First-principles data

At the optB88-vdW level, Mo₅Al (space group C2/m, #12) shows a N(E) within ~0.4 eV of E_F of 0.643 states/eV per atom. According to r2SCAN, a neutral Au vacancy in Sr₂PtAuN (space group P4/mmm, #123) (periodic cell with 30 atoms) has a N(E) within ~0.4 eV of E_F of 0.431 states/eV per atom. According to PBEsol, a neutral Co-on-Cr antisite in CrCoB (space group Fmmm, #69) (periodic cell with 36 atoms) has a N(E) within ~0.4 eV of E_F of 0.954 states/eV per atom, a spin polarisation near the Fermi level of -7.08 %, a total magnetization of the cell of 10.23 μB and a largest single-site spin moment (m_max) of 0.818 μB. According to r2SCAN, Rh substituting for vanadium (12-fold site) in V₅Se₄ (space group I4/m, #87) (sublattice concentration 1/15) has a N(E) within ~0.4 eV of E_F of 0.814 states/eV per atom. At the PBEsol level, a neutral Co vacancy in La₉Co₂Sn₃ (space group P3̄m1, #164) (periodic cell with 28 atoms) shows a N(E) within ~0.4 eV of E_F of 0.961 states/eV per atom. According to HISS, O substituting for F in cubic perovskite KFeF₃ (4.17% O substitution) has a N(E) within ~0.4 eV of E_F of 0.101 states/eV per atom, a spin polarisation near the Fermi level of -99.92 %, a total magnetization of the cell of 33 μB and a largest single-site spin moment (m_max) of 3.813 μB. At the HISS level, Zn substituting for Pd (site 1 of 4) in YNb₂Pd₉ (space group I4/mmm, #139) (sublattice concentration 1/18) shows a N(E) within ~0.4 eV of E_F of 0.305 states/eV per atom. According to rMS-RPBEl, LuWO4 (space group P2/c) has a N(E) within ~0.4 eV of E_F of 0.413 states/eV per atom. According to HSE06, a neutral Y vacancy (next to 1 Ga, 3 Se and 2 Te) in Y₄GaTeSe₂ (space group P2/m, #10) (periodic cell with 32 atoms) has a N(E) within ~0.4 eV of E_F of 0.281 states/eV per atom. At the r2SCAN+rVV10 level, Ag substituting for Ni in Ni₂AuSn₄ (space group R3̄m, #166) (sublattice concentration 1/8) shows a N(E) within ~0.4 eV of E_F of 0.362 states/eV per atom. According to PBEsol+SOC, Ni₅O₈ (space group C2/m, #12) (remark: not the ground state) has a N(E) within ~0.4 eV of E_F of 0.400 states/eV per atom, a largest single-site spin moment (m_max) of 1.312 μB and a maximum absolute local orbital moment of 0.136 μB. According to MS1, Ti2GaC MAX phase (space group P63/mmc) has a N(E) within ~0.4 eV of E_F of 0.357 states/eV per atom.